Simulation summary

ZrTiNb3 in Cmcm, orthorhombic / r2SCAN / N(EF) 1.61 per eV per atom
YScAu2Si2 in P3m1, trigonal / r2SCAN / N(EF) 0.22 per eV per atom
PrSi2 in I4_1/amd, tetragonal / r2SCAN / N(EF) 0.46 per eV per atom
CeAs2P3 in P2_1/m, monoclinic / r2SCAN / N(EF) 0.041 per eV per atom
Cr2CoPt9 in P4/mmm / r2SCAN / N(EF) 1.06 per eV per atom
La2IrZn in Amm2, orthorhombic / r2SCAN / N(EF) 0.73 per eV per atom
LaCuGa in C2/m, monoclinic / r2SCAN / N(EF) 0.63 per eV per atom
La4RuIr2 in C2/m, monoclinic / r2SCAN / N(EF) 0.52 per eV per atom